Calculations on TiCoIrAl (Pmmm) with PBEsol (remark: without LO-TO splitting) yield a highest optical phonon frequency at Γ of 382 1/cm. Calculations on Ti₂Rh₂SbAs (P4̄m2) with HSE06 yield a calculated band gap of 1.51 eV. With PET-OMat-S (machine-learned potential), we obtain for TaIr (Cmcm) (remark: without LO-TO splitting) a highest optical phonon frequency at Γ of 185 1/cm. With r2SCAN+D4, we obtain for Si₂CN₄ (Aea2) ((001) in-plane biaxial strain of +0.5%) a calculated band gap of 4.94 eV. With PBEsol, we obtain for Si₃GeSn₂ (I4̄m2) a bulk modulus of 67 GPa. Calculations on zirconium ditelluride (R3̄m) ((0001) biaxial strain, ε_∥ = +1%, ε_⊥ = 0) with r2SCAN+D3(BJ) yield a ⟨d_NN⟩ of 2.912 Å, a shortest Zr–X distance (X in the first shell) of 2.912 Å and a largest Zr–ligand distance in the first coordination shell of 2.912 Å. Calculations on Rb2CaF4 (I4/mmm) with PBE0 yield a bulk modulus of 37 GPa. Calculations on Rb₂TlI₃ (Immm) ((001) biaxial strain, ε_∥ = +1.5%, ε_⊥ = 0) with LDA yield a lowest Γ-point phonon frequency excluding acoustic modes (imaginary reported as negative) of 21.50 1/cm. Calculations on MoW₃O₁₂ (Pm) with HISS (remark: doubtful) yield a hole conductivity effective mass (directional harmonic mean) of 1.352 mₑ. Calculations on Cd₆ZnSe₃Te₄ (R3m) with SevenNet-l3i5+D3(BJ) (machine-learned potential) (remark: without LO-TO splitting) yield a highest optical phonon frequency at Γ of 203 1/cm. Calculations on GeSi₃ (P6̄m2) ((0001) biaxial strain, ε_∥ = -3%, ε_⊥ = 0) with Tersoff (force field) yield an energy relative to the unstrained structure of 28.48 meV atom⁻¹ and a ⟨σ_∥⟩ (tension positive) of -7.831 GPa. Calculations on BaCa₂SeO₆ (R3̄) with PBEsol yield a mean atomic volume of 14.1 Å³ per atom.